Simulation summary

| formula | symmetry | functional | remark | result |
|---|---|---|---|---|
| InGa₂Al₃Se₃S₃ | P31m, no. 157 | DFT (LDA) | - | enthalpy of formation -0.71 eV/atom |
| K2AuAs | Cmcm | DFT-PBEsol | doubtful | direction-averaged optical dielectric constant 7.621; directionally averaged lattice thermal conductivity κL at room temperature 0.949 W m⁻¹ K⁻¹; mean phonon thermal conductivity κph at room temperature, excluding phonon-isotope scattering 0.950 W m⁻¹ K⁻¹; direction-averaged n(0) 2.761 |
| NbAl5 | R-3c | AM05 | doubtful: it includes the strain energy of another functional's geometry | enthalpy of formation -0.24 eV/atom |
| CsYCdBr₆ | P312, no. 149 | DFT-HSE06 | - | electron effective mass 0.61 m₀ |